Pd6Se (Pnma) / r2SCAN+DMFT at 600 K with a fixed double counting / magnetic-ion share of the DMFT DOS at the gap edge where that share is smaller (0 if gapless or if a wide band sets the gap): 0.00 %
Mo2FeAl8 (C2/m), double counting: fixed, bands: r2scan, kelvin: 600 / r2SCAN+DMFT at 600 K with a fixed double counting / magnetic-ion share of the DMFT DOS at the gap edge where that share is smaller (0 if gapless or if a wide band sets the gap): 0.00 %
Li3MgNiZn3P4 (P-43m), double counting: fixed, kelvin: 600 / PBEsol+DMFT at 600 K with a fixed double counting / magnetic-ion share of the DMFT DOS at the gap edge where that share is smaller (0 if gapless or if a wide band sets the gap): 47 %
Co2PtSn (I-4m2), double counting: fixed, kelvin: 600 / r2SCAN+DMFT at 600 K with a fixed double counting / magnetic-ion share of the DMFT DOS at the gap edge where that share is smaller (0 if gapless or if a wide band sets the gap): 0.00 %
Pd2CoSb (I4/mmm), double counting: fixed, bands: r2scan, kelvin: 600 / r2SCAN+DMFT at 600 K with a fixed double counting / magnetic-ion share of the DMFT DOS at the gap edge where that share is smaller (0 if gapless or if a wide band sets the gap): 0.00 %
LiLa7Fe6C14 (Amm2), double counting: fixed, bands: r2scan, kelvin: 600 / r2SCAN+DMFT at 600 K with a fixed double counting / magnetic-ion share of the DMFT DOS at the gap edge where that share is smaller (0 if gapless or if a wide band sets the gap): 0.00 %
Li2SrNiCuN2 (I-4m2), double counting: fixed, bands: pbesol, kelvin: 600 / PBEsol+DMFT at 600 K with a fixed double counting / magnetic-ion share of the DMFT DOS at the gap edge where that share is smaller (0 if gapless or if a wide band sets the gap): 0.00 %
Ti4MoN4 (I4/m) / PBEsol+DMFT at 600 K with a fixed double counting / magnetic-ion share of the DMFT DOS at the gap edge where that share is smaller (0 if gapless or if a wide band sets the gap): 0.00 %